{"compound": "hexagonal ordered Zr0.5Ti0.5N", "space_group": "P-6", "method": "TPSS", "remark": "doubtful: it includes the strain energy of another functional's geometry", "formation energy [eV per atom]": -1.42}
{"compound": "rhombohedral Zr3SeS2", "space_group": "R32", "method": "GGA-PBEsol", "formation energy [eV per atom]": -1.68}
{"compound": "SrCuBr4", "space_group": "I4/mcm", "method": "GGA-PBEsol", "remark": "doubtful", "formation energy [eV per atom]": -1.29}
{"compound": "orthorhombic Ti5Si", "space_group": "Cmmm", "method": "PET-OMAD-S (machine-learned potential)", "formation energy [eV per atom]": -0.31}
{"compound": "hexagonal YPt3B2", "space_group": "P6/mmm", "method": "PET-OMat-S (machine-learned potential)", "formation energy [eV per atom]": -0.57}
{"compound": "orthorhombic Ta2NbCN2", "space_group": "Imm2", "method": "N12", "formation energy [eV per atom]": -0.84}
{"compound": "Ba2LaTaO6", "space_group": "R-3", "method": "r2SCAN+D3(BJ)", "formation energy [eV per atom]": -3.42}
{"compound": "tetragonal MgPt2Al", "space_group": "P4/mmm", "method": "GGA-PBEsol", "formation energy [eV per atom]": -0.93}
{"compound": "rhombohedral PtFe2Ni", "space_group": "R-3m", "method": "HSE", "formation energy [eV per atom]": -0.17}
{"compound": "trigonal BaRuFeO6", "space_group": "P312", "method": "rMS-RPBEl", "remark": "doubtful", "formation energy [eV per atom]": -1.37}
{"compound": "hexagonal Cr2GaB", "space_group": "P63/mmc", "method": "RPA@r2SCAN", "formation energy [eV per atom]": -0.12}
{"compound": "orthorhombic ordered Ga0.2Al0.8N", "space_group": "Imm2", "method": "r2SCAN+D4", "formation energy [eV per atom]": -1.47}